Simulation summary

r²SCAN+rVV10 gives pseudomorphic Ru on monolayer h-BN (1 monolayer) a work function Φ of 5.55 eV, a minimum interatomic distance between the first monolayer and substrate N of 3.47 Å, a Bader charge q per atom, first atomic layer of 0.00 e, an absolute value of the Hirshfeld-projected spin moment per atom, top layer of 1.41 μB and a top-layer d-band center, εd − EF of -1.45 eV. r²SCAN+rVV10 predicts that a fully strained (unrelaxed in-plane) epitaxial Zn layer on Ag(111) (3 monolayers) has a work function Φ of 4.52 eV, a minimum interatomic distance between the first monolayer and substrate Ag of 2.72 Å, a Bader charge q per atom, first atomic layer of 0.12 e and an absolute value of the Hirshfeld-projected spin moment per atom, top layer of 0.00 μB. rev-vdW-DF2 predicts that an adlayer of CHC on Si-terminated NiSi2(111) (1.15 nm² cell) (remark: the surface itself rearranges; lies above a mixture of thinner and denser layers in rev-vdW-DF2) has a Φ at 2.6 adsorbates per nm² of 4.37 eV, an average QTAIM (Bader) charge per adsorbate at 2.6 nm⁻² of -1.96 e, a Φ at 3.5 adsorbates per nm² of 4.37 eV, an average QTAIM (Bader) charge per adsorbate at 3.5 nm⁻² of -2.03 e, a Φ at 9.5 adsorbates per nm² of 3.54 eV and an average QTAIM (Bader) charge per adsorbate at 9.5 nm⁻² of -1.28 e. RPBE on rescaled r²SCAN geometries predicts that a freestanding (110) thin film (t = 0.45 nm) of cubic Mo (Im-3m, cubic) (2 atomic layers) (remark: this method missed its lab check on elements' work functions) has a work function of 4.25 eV. rev-vdW-DF2 predicts that the CH3C adsorbate layer on the Si termination of ZrSi2(021) (axis convention c < a < b) (0.92 nm² cell) has a Φ at 1.1 adsorbates per nm² of 4.56 eV, an average QTAIM (Bader) charge per adsorbate at 1.1 nm⁻² of -1.70 e, a Φ at 2.2 adsorbates per nm² of 4.28 eV, an average QTAIM (Bader) charge per adsorbate at 2.2 nm⁻² of -1.70 e, a Φ at 3.3 adsorbates per nm² of 4.01 eV and an average QTAIM (Bader) charge per adsorbate at 3.3 nm⁻² of -1.70 e. rev-vdW-DF2 predicts that an adsorbate layer of CN on Si-terminated RhSi(011) with the MnP structure (axes c > a > b) (1.58 nm² cell) (remark: the surface itself rearranges; at best metastable in rev-vdW-DF2; may be far too high, as forms that rebuild the surface were set aside) has a Φ at 12.6 adsorbates per nm² of 9.06 eV and an average QTAIM (Bader) charge per adsorbate at 12.6 nm⁻² of -0.67 e. r²SCAN+rVV10 gives the clean Cu(110) surface after uptake of 8.4 O atoms/nm² (0.72 nm² cell) (remark: a rebuilt layer, which a real surface needn't reach; this method missed its lab check on level shifts) a work function Φ of 4.82 eV and a work-function difference, modified minus unmodified surface of 0.28 eV. DFT-r2SCAN gives a freestanding [111]-oriented nanowire, 0.75 nm in diameter, of cubic Nb (Im-3m, cubic) (7 atoms per repeat) (remark: this method missed its lab check on elements' work functions; magnetic here, unlike the bulk, perhaps spuriously) a work function of 3.75 eV. rev-vdW-DF2 gives IrAl(110) (Al/Ir termination) with a cyclopentadienyl adlayer (1.79 nm² cell) (remark: a forced packing, past saturation) a Φ at 4.5 adsorbates per nm² of 4.20 eV and an average QTAIM (Bader) charge per adsorbate at 4.5 nm⁻² of -0.49 e. rev-vdW-DF2 predicts that an adlayer of Cp on Rh(111) (1.01 nm² cell) has a Φ at 1.0 adsorbates per nm² of 4.56 eV, an average QTAIM (Bader) charge per adsorbate at 1.0 nm⁻² of -0.13 e, a Φ at 2.0 adsorbates per nm² of 4.02 eV, an average QTAIM (Bader) charge per adsorbate at 2.0 nm⁻² of -0.21 e, a Φ at 3.0 adsorbates per nm² of 3.74 eV and an average QTAIM (Bader) charge per adsorbate at 3.0 nm⁻² of -0.28 e. rev-vdW-DF2 gives OH adlayer on the Al-terminated Al3Ti (110) facet (1.4 nm² cell) (remark: the surface itself rearranges) a Φ at 10.7 adsorbates per nm² of 3.06 eV, an average QTAIM (Bader) charge per adsorbate at 10.7 nm⁻² of -0.91 e, a Φ at 12.9 adsorbates per nm² of 2.88 eV, an average QTAIM (Bader) charge per adsorbate at 12.9 nm⁻² of -0.90 e, a Φ at 15.0 adsorbates per nm² of 2.56 eV and an average QTAIM (Bader) charge per adsorbate at 15.0 nm⁻² of -0.90 e. r²SCAN+rVV10 predicts that the clean Ru(0001) surface after uptake of 23.8 O atoms/nm² (0.76 nm² cell) (remark: a rebuilt layer, which a real surface needn't reach; r2SCAN+rVV10's magnetism here may be an artefact; this method missed its lab check on level shifts) has a work function Φ of 6.25 eV and a work-function difference, modified minus unmodified surface of 1.17 eV. r²SCAN+rVV10 gives a coherent epitaxial Ta layer on the clean TiN(111) surface with Ti as the outermost substrate layer (3 monolayers) (remark: the slab's magnetism may be an artefact) a work function Φ of 4.94 eV, a minimum interatomic distance between the first monolayer and substrate Ti of 2.86 Å, a Bader charge q per atom, first atomic layer of -0.40 e, an absolute value of the Hirshfeld-projected spin moment per atom, top layer of 0.00 μB and a top-layer d-band center, εd − EF of 1.24 eV. RPBE//r²SCAN+rVV10 predicts that the clean Ir(111) surface after uptake of 15.7 H atoms/nm² (0.76 nm² cell) (remark: r2SCAN+rVV10 missed its lab check on level shifts) has a work function Φ of 4.80 eV and a work-function difference, modified minus unmodified surface of -0.56 eV. r²SCAN+rVV10 gives a full inhibitor layer of CF3COOH (bound by CF3COOH → C2OF3* + O* + ½ H2) on bare W(110) (1.48 nm² cell, 3.4 molecules per nm²) (remark: the first product reacted further) a work function Φ of 5.98 eV. PBEsol on rescaled r²SCAN geometries predicts that a free-standing 0.68 nm thick (110) film of MoSi2 (I4/mmm) (3 atomic layers, with 5.6 O atoms/nm² adsorbed in an ordered layer on the top face) (remark: this method missed its lab check on elements' work functions) has an average work function of the top and bottom surfaces of 4.50 eV. RPBE on rescaled r²SCAN geometries gives a free-standing 0.57 nm thick (110) film of CuAl2 (I4/mcm) (5 atomic layers, both faces Al-terminated and cut 1.35 Å above the next Al layer, with 4.9 H atoms/nm² adsorbed in an ordered layer on the top face) (remark: this method missed its lab check on elements' work functions) an average work function of the top and bottom surfaces of 4.34 eV. rev-vdW-DF2 gives an adlayer of atomic F on Ni/Si-terminated NiSi(111) (1.16 nm² cell) a Φ at 0.9 adsorbates per nm² of 5.10 eV, an average QTAIM (Bader) charge per adsorbate at 0.9 nm⁻² of -0.86 e, a Φ at 2.6 adsorbates per nm² of 5.47 eV, an average QTAIM (Bader) charge per adsorbate at 2.6 nm⁻² of -0.86 e, a Φ at 5.2 adsorbates per nm² of 6.00 eV and an average QTAIM (Bader) charge per adsorbate at 5.2 nm⁻² of -0.86 e. r²SCAN+rVV10 gives pseudomorphic zirconium on a bare ZrN (100) surface (2 monolayers) a work function Φ of 4.05 eV, a minimum interatomic distance between the first monolayer and substrate N of 2.28 Å, an absolute value of the Hirshfeld-projected spin moment per atom, top layer of 0.64 μB and a top-layer d-band center, εd − EF of 1.47 eV. rev-vdW-DF2 predicts that an adlayer of acac on Ni-terminated δ-Ni2Si(100) (axes b < a < c) (1.57 nm² cell, acac: acetylacetonate) has a Φ at 0.6 adsorbates per nm² of 4.64 eV, an average QTAIM (Bader) charge per adsorbate at 0.6 nm⁻² of -1.06 e, a Φ at 1.3 adsorbates per nm² of 4.26 eV, an average QTAIM (Bader) charge per adsorbate at 1.3 nm⁻² of -1.05 e, a Φ at 1.9 adsorbates per nm² of 4.07 eV and an average QTAIM (Bader) charge per adsorbate at 1.9 nm⁻² of -1.07 e. RPBE//r²SCAN+rVV10 gives the clean Ni(111) surface after uptake of 19.2 H atoms/nm² (0.62 nm² cell) (remark: its electronic state is in doubt; r2SCAN+rVV10 missed its lab check on level shifts) a work function Φ of 4.88 eV and a work-function difference, modified minus unmodified surface of -0.04 eV. r²SCAN+rVV10 predicts that pseudomorphic Re on W(110) (3 monolayers) has a work function Φ of 4.92 eV, a minimum interatomic distance between the first monolayer and substrate W of 2.70 Å, a Bader charge q per atom, first atomic layer of -0.22 e, an absolute value of the Hirshfeld-projected spin moment per atom, top layer of 0.00 μB and a top-layer d-band center, εd − EF of -0.68 eV. rev-vdW-DF2 gives adsorbed layer of N atoms on Al/Co-terminated CoAl(110) (0.91 nm² cell) a Φ at 1.1 adsorbates per nm² of 4.96 eV and an average QTAIM (Bader) charge per adsorbate at 1.1 nm⁻² of -1.69 e. r²SCAN+rVV10 gives a fully strained (unrelaxed in-plane) epitaxial V layer on Mo(100) (1 monolayer) (remark: the slab's magnetism may be an artefact) a work function Φ of 3.57 eV, a minimum interatomic distance between the first monolayer and substrate Mo of 2.63 Å, a Bader charge q per atom, first atomic layer of 0.45 e, an absolute value of the Hirshfeld-projected spin moment per atom, top layer of 2.02 μB and a top-layer d-band center, εd − EF of 0.89 eV.